crystal & space group & system & method & remark & mean atomic volume [Å³ per atom] \\
\hline
chalcopyrite-type CuPN$_{2}$ & - & +1.6% (100) biaxial strain & vdW-DF-cx & - & 9.9 \\
MnPt$_{4}$Co$_{5}$ & No. 83 & - & DFT-PBEsol & - & 12.6 \\
Mn2Al5Ga & Pbam & - & DFT-r2SCAN & not the ground state & 14.9 \\
Mo2Ru7Co & P3m1 & - & DFT-HSE06 & doubtful & 13.6 \\
In$_{4}$NPAs$_{2}$ & No. 115 & - & DFT-PBEsol & - & 23.8 \\
chalcopyrite CuGaTe2 & I-42d & - & DFT-HSE06 & - & 27.6 \\
Ba2Au2Zn & C2/m & - & PET-OMAD-S (machine-learned potential) & - & 29.2 \\
Al$_{6}$NP$_{4}$As & No. 156 & under 8 GPa pressure & GFN1-xTB (tight binding) & - & 18.3 \\